Calculated properties

compound	space group	functional	result
LaSrTe2	R-3m	r²SCAN+rVV10	wavelength (dip in reflectance) 590 nm; reflectance (dip in reflectance) 11 %
Ag2PdBa6	P2_1/c	r²SCAN	nearest neighbours (Ba–Pd) 3.11 Å; nearest neighbours (Ba–Ag) 3.43 Å
AgCoF4	C2/m	HSE06	sizes of the largest moments within atomic spheres (Co) 3.12 μB; sizes of the largest moments within atomic spheres (F) 0.18 μB
InAu4Ti	Pmmm	r²SCAN	states at the Fermi level per eV per atom of its element (Ti 3d) 1.42; states at the Fermi level per eV per atom of its element (Au 5d) 0.067; states at the Fermi level per eV per atom of its element (In 5s) 0.11; states at the Fermi level per eV per atom of its element (In 5p) 0.18
Zn3AgPd	P2_1/m	r²SCAN	resistivity times mean free path along worst axis 17.8 ×10⁻¹⁶ Ω m²
VBaLiCl6	P312	r²SCAN+U+rVV10	effective density of valence states at 300 K 2.6e+20 per cm³; distance to the next valence band of its spin 0.05 eV; distance to the valence top of the other spin 1.03 eV
Pu2CeNa3Se6	C2/m	r²SCAN+rVV10 shifted to the HSE06 gap	theoretical onset above band gap 0.00 eV; onset of direct absorption at 10 per μm 4.18 eV; direct absorption at 589 nm 0.00 per μm; efficiency of an ideal solar cell 0.5 μm thick by direct absorption 7.4 %
Pt4Pd4Te	I4/mmm	r²SCAN	states at the Fermi level 0.87 per eV per atom
Ni4Mg3As4	Immm	r²SCAN	states at the Fermi level per eV per atom of its element (Ni 3d) 0.66; states at the Fermi level per eV per atom of its element (As 4s) 0.043; states at the Fermi level per eV per atom of its element (As 4p) 0.36
Fe2NdGe2	I4/mmm	r²SCAN	permittivity at 633 nm (ε1) 0.25; permittivity at 633 nm (ε2) 14
Ag4ZrY5	P4/mmm	r²SCAN	mean Bader basin volume (Y) 17.9 Å³; mean Bader basin volume (Zr) 35.7 Å³; mean Bader basin volume (Ag) 30.3 Å³
NiCuPbF6	P-31c	r²SCAN+U	electron density of states mass 27 m_e; effective density of conduction states at 300 K 3.6e+21 per cm³; distance to the next conduction band of its spin 0.00 eV; hole mass 27 m_e; hole density of states mass 16 m_e; effective density of valence states at 300 K 1.6e+21 per cm³
CrHfB4	Cmmm	r²SCAN	nearest neighbours (B–B) 1.70 Å; nearest neighbours (Cr–B) 2.20 Å; nearest neighbours (Hf–B) 2.50 Å
C14H10O2	P-1	r²SCAN+rVV10 shifted to the HSE06 gap	refractive index at 589 nm (at 50° from a) 1.53; refractive index at 589 nm (at 40° from c) 2.11; refractive index at 589 nm (at 36° from b) 2.21
AgMg11Sr	C2/m	r²SCAN	unscreened plasma energy of free electrons 4.87 eV; least unscreened plasma energy over polarisations 4.60 eV; lowest plasmon 10.33 eV; plasmonic quality −ε1/ε2 at 633 nm 1.5; sunlight absorbed by an opaque piece 18 %; daylight through a 10 nm film 25 %
AlBiGeO5	Pbam	r²SCAN	energy of formation -2.15 eV per atom